| formula | space group | case | functional | remark | result |
|---|---|---|---|---|---|
| PmIr$_{3}$Si$_{2}$ | Imma | - | r²SCAN | - | volume 16.3 Å³ per atom |
| KAu5 | P6/mmm | (11-21) surface | r²SCAN | - | surface energy 0.76 J/m² |
| TaCo2Ni | C2/m | - | r²SCAN | - | net moment 0.33 μB per atom |
| Pd(111), 200 °C | - | - | VASP (RPBE) | - | d-band centre -1.54 eV; lowest exchange energy with the second layer 0.00 eV; M-CO stretch of atop CO 443 cm⁻¹; desorption temperature 502 K |
| Mg2Au3PaO6 | C2/m | - | the study of doping limits (r2SCAN, against HSE06's band edges) | - | p-type doping limit above the valence-band top -1.00 eV; n-type doping limit below the conduction-band bottom 1.91 eV |
| Sc$_{3}$Cu$_{4}$Ge$_{4}$ | Immm | (121) facet | r²SCAN | on (121), nearest to Cu and Sc | barrier to splitting adsorbed NH3 in r2SCAN 1.23 eV; transition-state energy for splitting NH3 in r2SCAN -0.02 eV |
| RbBiCl$_{4}$ | P2/c | - | r2SCAN+rVV10 | - | energy of formation -1.61 eV per atom |
| PaIr$_{3}$Be | Pm$\bar{3}$m | (100) facet | r²SCAN | - | surface energy 1.35 J/m² |
| IrSbTe | P2$_{1}$3 | - | HSE | - | calculated least direct gap 1.60 eV |
| 4H-SiC | P6$_{3}$mc | scandium-on-silicon substitution | r2SCAN, against HSE06's band edges | - | defect's acceptor level, above the valence-band top 0.66 eV; defect's deepest level, from the nearer band edge 0.66 eV |
| BaPbTi$_{2}$O$_{6}$ | Amm2 | - | HSE | - | calculated band gap 3.00 eV |
| ZnTe with 10^17.62 phosphorus dopant atoms per cubic centimetre, synthesized at 1000 °C with the anion share set to 0.31 | - | - | VASP (PBEsol) | - | log10 of the holes per cm³ 18.63; acceptor level 0.0447 eV; log10 of the solubility per cm³ 20.28; supersaturation -1.07 eV |